Simulation summary

Zn2Sn2Bi2PAs [P1] by HSE (remark: doubtful: it includes the strain energy of another functional's geometry) → energy of mixing from Zn2Sn2P3As and Zn2Sn2Bi3As in the C2 structure 17.53 meV/atom